First-principles data

O vacancy in the vicinity of the a-InGa3Zn2O8/a-Al2O3 interface, 2.8 Å into the amorphous InGa3Zn2O8 from interface 2, at a site bonded to 3 Ga + 1 Zn; TASK (remark: one site in one model; the glass itself may hold the carrier; a lower structure may be missing; the same calculation in HSE06 missed its lab check); transition level above valence band of amorphous InGa3Zn2O8 (+2/0) 2.30 eV
V_O complex with 2 N replacing 2 neighboring O, near the a-HfO2/a-InGa3Zn2O8 interface, 0.2 Å into the amorphous HfO2 from interface 1; r2SCAN meta-GGA (remark: one site in one model; the glass itself may hold the carrier; includes a wider rearrangement of the stack; the same calculation in HSE06 missed its lab check); transition level above valence band of amorphous InGa3Zn2O8 (+2/0) 1.71 eV